Simulation summary

r2SCAN gives a neutral O interstitial in HfPt8 (space group I4/mmm) (27-atom cell) a largest shift of a host atom of 0.256 Å.
r2SCAN gives CGeRu2Y (space group Cmcm) an energy of formation of -0.59 eV/atom.
PBEsol gives pyrochlore Pb2Ta2O7 (space group Fd-3m) an energy of formation of -2.33 eV/atom.
r2SCAN predicts that Ba2P (barium phosphide) (space group Fd-3m) has a volume of 50.0 Å³/atom.
SevenNet-0 (machine-learned potential) predicts that Pd_Rh (next to 2 Cu, 6 Mg and 6 Rh) in Mg-Rh-Cu compound Mg5Rh6Cu (space group C2/m) (1 in 12) has a substitution energy of -0.73 eV.
PBEsol predicts that W_Ca in Ca-Mg-Y compound CaMgY2 (space group P4mm) (1 in 8) has a density of states within about 0.4 eV of the Fermi level of 1.200 states/eV per atom.
PBEsol gives Au_Pd in MoSi2-type PdTi2 (1 in 9) a substitution energy of 0.40 eV.
r2SCAN+SOC gives ZrPtGe (zirconium platinum germanide) (space group P6_3mc) a density of states within about 0.2 eV of the Fermi level of 0.226 states/eV per atom.
LDA predicts that the (110) surface of Ta-W-Mo compound Ta2WMo (space group P4/mmm) (9.1 Å film) has a work function of 4.94 eV.
HSE06 predicts that Va_Hf⁰ in Hf4NbN4 (hafnium niobium nitride) (space group I4/m) (36-atom cell) has a density of states within about 0.4 eV of the Fermi level of 0.291 states/eV per atom.
PBEsol gives Va_Mo⁰ in Mg-Mo-Pd compound Mg2MoPd9 (space group P4/mmm) (48-atom cell) a density of states within about 0.4 eV of the Fermi level of 0.855 states/eV per atom.
PBEsol+DMFT gives Ir_Ru in Ru-Ni compound RuNi7 (space group Fm-3m) (1 in 4) a largest lasting moment of a d shell in the paramagnet of 0.460 μB and a largest instantaneous moment of a d shell of 1.566 μB.
BEEF-vdW predicts that Va_Cu⁰ (site 2 of 3) in Pt-Au-Cu compound Pt6AuCu5 (space group Immm) (36-atom cell, from the pure elements) (remark: doubtful: it includes the strain energy of another functional's geometry) has a defect formation energy of 1.13 eV.
SevenNet-l3i5 (machine-learned potential) gives the Ti-Co-Cu compound Ti3Co2Cu (space group P-3m1) a shear modulus (Hill average) of 24.93 GPa, a Young's modulus (Hill average) of 70.58 GPa, an elastic constant C11 of 168.9 GPa, an elastic constant C12 of 127.6 GPa, an elastic constant C13 of 115.1 GPa and an elastic constant C33 of 207.1 GPa.
HSE06 gives the (100) surface of Ba2ScO4 (barium scandium oxide) (space group I4/mmm) (4.1 Å film) a density of states within about 0.2 eV of the Fermi level of 0.585 states/eV per atom.
PBEsol predicts that Nb_Cr (site 1 of 2) in SrCr4Se8 (strontium chromium selenide) (space group R-3m) (1 in 8) has a density of states within about 0.4 eV of the Fermi level of 0.432 states/eV per atom, a spin polarisation near the Fermi level of 57.25 %, a net spin moment of the cell of 19.04 μB and a largest spin moment on one atom of 2.720 μB.
r2SCAN+rVV10+SOC predicts that Mg2Pb2SnS5 (magnesium lead tin sulfide) (space group R3m) has a calculated smallest direct gap of 0.820 eV.
r2SCAN+rVV10 gives the (010) surface of FeN2 (space group Pnnm) (6.8 Å film) a density of states within about 0.2 eV of the Fermi level of 0.402 states/eV per atom.
DD-r2SCANH predicts that O_F in K2PdF4 (potassium palladium fluoride) (space group P4/mmm) (1 in 16) has a calculated widest gap near the Fermi level of 6.550 eV, a calculated gap between filled and empty levels of 6.550 eV, a net spin moment of the cell of 1 μB and a largest spin moment on one atom of 0.757 μB.
PET-OMat-S (machine-learned potential) gives LaPd2RhSn3Y2 (space group Amm2) a shear modulus (Hill average) of 32.96 GPa, a Young's modulus (Hill average) of 88.30 GPa, a Poisson's ratio (Hill average) of 0.340, a longitudinal speed of sound in a polycrystal of 4.091 km/s, a transverse speed of sound in a polycrystal of 2.017 km/s and an elastic Debye temperature of 238.8 K.
HSE06 predicts that rock-salt InSe(001) (14.5 Å film) (remark: doubtful: it includes the strain energy of another functional's geometry) has a surface energy of 0.21 J/m2.
r2SCAN gives LaCoAl (space group Pbcm) a density of states within about 0.4 eV of the Fermi level of 0.705 states/eV per atom.
HSE06 gives Mg4O8SiSn (space group C2/m) a lattice constant a of 10.29 Å, a lattice constant b of 5.903 Å and a lattice constant c of 5.947 Å.
PBEsol predicts that the (010) surface of Sc2CuGe2 (scandium copper germanide) (space group C2/m) (4.0 Å film) has a density of states within about 0.2 eV of the Fermi level of 0.772 states/eV per atom.
TASK predicts that C3Si2Ta(010) (space group Cmc2_1) (8.5 Å film) has a calculated band gap of 0.00 eV.
HSE06 predicts that InGa5Sb6 (space group R3) has a calculated widest gap near the Fermi level of 0.501 eV and a calculated gap between filled and empty levels of 0.501 eV.
r2SCAN gives Al2Ga3P4Sb (space group Imm2) a volume of 21.9 Å³/atom.
SCAN+rVV10 predicts that the (0001) surface of In-Au-Sn compound InAu3Sn3 (space group R-3) (11.9 Å film) has a work function of 4.47 eV.
HSE06 predicts that the (11-20) surface of Sc4Zn3Al (space group R-3m) (7.0 Å film) has a density of states within about 0.2 eV of the Fermi level of 0.648 states/eV per atom.
PBEsol+D3(BJ) predicts that the (001) surface of SrCaAuN (strontium calcium gold nitride) (space group Cmcm) (9.8 Å film) has a work function of 2.54 eV.
LDA predicts that La6PSb5(010) (space group C2/m) (20.3 Å film) has a density of states within about 0.2 eV of the Fermi level of 0.289 states/eV per atom.
PBEsol predicts that the (11-20) surface of Au-Ag-In compound Au3Ag2In4 (space group P3m1) (9.0 Å film) (remark: doubtful) has a density of states within about 0.2 eV of the Fermi level of 0.438 states/eV per atom.